Calculated properties

r2SCAN with a full core hole predicts that an O atom (neighbours Ga at 1.96 Å (which has 5 O), Zn at 1.96 Å (4 O), Ga at 2.02 Å (5 O), Zn at 2.09 Å (5 O)) in a-InGaZnO4 (defect-free quenched configuration #6, spectral broadening 1 eV, measured ZnO peak used as the energy calibration standard) (remark: such values missed their lab check; a learned potential made the glass) has an O K-edge XANES onset energy at σ = 0.25 Mb of 532.38 eV, an E_centroid (O K-edge XAS, 528–548 eV) of 538.74 eV, a location of the 1st of 2 maxima in the O K-edge absorption cross-section of 535.2 eV and a photon energy of O K-edge absorption peak 2 of 2 of 539.5 eV.